First-principles data

| Compound | Space group | Case | Method | Surface energy [J/m²] |
|---|---|---|---|---|
| Ba2InTaO6 | Fm-3m | (311) surface | DFT-r2SCAN | 1.32 |
| BiSc$_{6}$Se$_{3}$(3 0 $\bar{1}$) slab | P2$_{1}$/m, #11 | - | DFT-r2SCAN | 0.89 |
| SrSn2P2 | R-3m | (0001) surface | r²SCAN+rVV10 | 0.33 |
| Cu9Al27As17NSe18 | Pmm2 | (001) surface | DFT-r2SCAN | 0.50 |